## gas-phase dissociative electron attachment e⁻ + NHEt → CH2=NH + CH3⁻, parent molecule: ethylaminyl radical
r²SCAN-D4//ωB97X-D3(BJ) results
remark: not checked against measurements
thermochemical threshold E_th(0 K): 1.07 eV

## beta-gallium oxide (space group C2/m), Sb substituting for Ga (Sb_Ga), 4i site, CN = 6 (O), mean d = 2.00 Å
r2SCAN results
unpaired-spin count for q = +2: 0.0
unpaired-spin count for q = +1: 1
unpaired-spin count for q = 0: 0.0

## a-HfO2 with a surface OH coverage of 6.7 per nm², reaction HfCpCl3 → Hf(C5H5)Cl2* + Cl* (HfCpCl3 = trichloro(cyclopentadienyl)hafnium), 1.19 nm² slab cell, gas phase at 10 Pa
transition-state theory on optB88-vdW//r²SCAN+rVV10 results
remark: r2SCAN+rVV10 missed its lab check on sticking probabilities; one patch of a glass that a learned potential made
log10 of the first-order rate constant for reaction of the adsorbed species, in s⁻¹, at 250 °C: 6.0

## gas-phase dipolar dissociation e⁻ + Si(SiH3)Cl2 → SiCl2⁻ + SiH3⁺ + e⁻
ωB97M-V//ωB97X-D3(BJ) results
remark: not checked against measurements
thermochemical threshold E_th(0 K): 8.30 eV

## Ge–O bond cleavage in Ge(OGeH3)(OH)2-OGeH3 (a cluster model of GeO2) by F⁻ in aqueous solution, 1 M etchant, 3 more waters treated explicitly, associative channel
ωB97M-V/C-PCM//B3LYP-D4 results
remark: this method missed its lab check
ΔG_RC relative to isolated reactants (T = 25 °C): 14.3 kJ mol⁻¹
Gibbs free energy of the first transition state (Ge-F bond formation) relative to the separated reactants at 25 °C: 22.8 kJ mol⁻¹
free energy ΔG of the reaction intermediate referenced to infinitely separated reactants (adduct, 25 °C): 1.0 kJ mol⁻¹
ΔG_TS2 (Ge-O breaking + 2 H transfers, T = 25 °C, relative to the free reactants): 60.8 kJ mol⁻¹
Gibbs free energy of the product complex relative to the separated reactants at 25 °C: 7.8 kJ mol⁻¹

## Ge(001)-(2×1):Cl, reaction C (second layer) + Ge (top layer) → C (top layer) + Ge (second layer) (direct exchange between the top two layers; the two bonded atoms swap places directly, with no adatom or vacancy to help), surface supercell of 2.56 nm²
HSE06-D3(BJ)//r²SCAN+rVV10 results
remark: not checked against measurements
reaction energy: 0.59 eV

## •Ga≡N3 defect near the interface of SiO2 on polar-face GaN, 0.7 Å into the GaN from interface 1, the Ga face, (0001), of GaN against SiO2, total charge 0, reaction: Ga• + H2 → Ga-H + H
RPBE results
remark: one path at one site in one model; the released atom ends up bonded, not free; not checked against measurements
initial-state energy relative to the isolated neutral dangling bond and gas-phase H2: 0.30 eV
E_TS − E(DB⁰) − E(H2, gas): 1.20 eV
relative energy of the final state (zero: separated neutral dangling bond and H2 gas molecule): 1.18 eV
ΔE_rxn (separated reactants → separated products): 1.58 eV

## interstitial H in amorphous In-Zn oxide (In:Zn = 1:1), charge +1, as a hydroxyl whose O is bonded to In at 2.07 Å, In at 2.30 Å, In at 2.47 Å, with the next O 1.53 Å from H
r2SCAN results
remark: a learned potential made the glass; this method's wavenumbers just missed their lab check
harmonic wavenumber of the O–H stretching mode: 2790 1/cm
O-H bond length: 1.010 Å
Q_B(H): 0.63 e

## surface step TaI5* + AlI2* → TaI4* + AlI3* on the aluminum-terminated (110) face of Al3Ta
optB88-vdW//rev-vdW-DF2 results
remark: the same calculation in rev-vdW-DF2 missed its lab check; the top lies below the separated reactants or products
E_a relative to separately adsorbed reactants: -0.10 eV

## gaseous CoF2(NH2), name: amidodifluorocobalt
ωB97X-D3(BJ) results
Hirshfeld atomic charge of Co: 0.55 e
net charge on each F atom from Hirshfeld population analysis: -0.29 e
q_Hirshfeld(NH2 ligand): 0.04 e
Hirshfeld spin density on Co: 2.96
Hirshfeld ρ_s per F atom: 0.24
Hirshfeld spin population ρ_s(amido): 0.57

## aqueous-phase C7H6O2, singlet, protonated at carboxyl O; ligand, in any protonation state: benzoate
ωB97M-V/SMD//B3LYP-D4 with 12 explicit outer waters results
mean sum of IAO partial charges on the outer water molecules: 0.05 e

## SiH2(NEt2)2 adsorbed on Mo(110), with half a layer of O in threefold hollows (2×1), associative (non-dissociative) adsorption at 0.55 nm⁻²
r²SCAN+rVV10 results
remark: at best metastable, as a reacted form is lower in r2SCAN+rVV10
q_ads (Bader, net): 0.18 e
change in work function on adsorption (ΔΦ): -0.92 eV